Simulation summary

Within DFT-HSE06, the V$_{Ga}$–V$_{P}$ center in zinc-blende GaP [F-43m] (charge +1, spin 1/2, about Cs symmetry, nucleus: P with 3 Ga at 2.31 to 2.34 Å, 3.6 Å from the atom with the most spin, mean of 2 alike) (remark: the isotropic part lacks core polarization) is found to have a principal ³¹P hyperfine value (smallest in size) of 111 MHz, a principal ³¹P hyperfine value (middle in size) of 113 MHz and a principal ³¹P hyperfine value (largest in size) of 167 MHz. Within DFT-HSE06, the P$_{Si}$–P$_{Si}$ center in β-Si$_3$N$_4$ (charge +1, spin 1/2, about C1 symmetry, nucleus: P with 4 N at 1.68 to 2.08 Å, part of the defect and with the most spin) (remark: this charge is never the stable one; the isotropic part lacks core polarization) is found to have a principal ³¹P hyperfine value (smallest in size) of 3027 MHz, a principal ³¹P hyperfine value (middle in size) of 3053 MHz and a principal ³¹P hyperfine value (largest in size) of 3491 MHz. A P$_{i}$ center in zinc-blende InP (charge 0, spin 1/2, about Cs symmetry, nucleus: P with 1 P at 2.13 Å and 3 In at 2.52 to 2.62 Å, 2.13 Å from the atom with the most spin) was studied in DFT-HSE06 (remark: the isotropic part lacks core polarization), where its principal ³¹P hyperfine value (smallest in size) equals -57.3 MHz, its principal ³¹P hyperfine value (middle in size) equals -69.2 MHz and its principal ³¹P hyperfine value (largest in size) equals 152 MHz.